[G₀W₀@HSE06] tetragonal cesium tetrafluoromanganate(II) (I4/mmm), start: HSE06: QP energy gap E_g from HSE06-based G0W0 = 7.37 eV, spin-conserving E_g^dir (G0W0/HSE06) = 7.45 eV, CBM exchange splitting (G0W0, HSE06 starting point) = 0.00 eV, valence band edge spin splitting (HSE06+G0W0) = 0.00 eV
[G₀W₀@HSE06] pyrophanite (MnTiO3) (R-3), start: HSE06: QP energy gap E_g from HSE06-based G0W0 = 4.19 eV, spin-conserving E_g^dir (G0W0/HSE06) = 4.25 eV, CBM exchange splitting (G0W0, HSE06 starting point) = 0.00 eV, valence band edge spin splitting (HSE06+G0W0) = 0.00 eV